DFT results

compound & symmetry & system & method & theoretical band gap [eV] & experiment \\
\hline
rhombohedral ordered Hg₀.₈Mg₀.₂S & R3̄m, No. 166 & - & HSE & 0.00 & - \\
orthorhombic Ga₅P₂As₂Sb & Imm2, No. 44 & - & AM05 & 0.33 & - \\
rhombohedral Mo₂N (dimolybdenum nitride) & R3̄m, No. 166 & at p = 2 GPa & HSE & 0.00 & Mo2N (phase not stated) at ambient pressure: band gap 0 eV (a metal, no gap) \\
tetragonal barium metaplumbate & - & -1% biaxial strain parallel to (100) & HSE & 0.38 & - \\